Q: What does SCAN give for a neutral Ge-on-Sn antisite in SnGe7Si2 (Cm) (40-atom cell)?
A: The mean density of states in a window of roughly ±0.4 eV centred on E$_F$ is 0.038 states/eV per atom.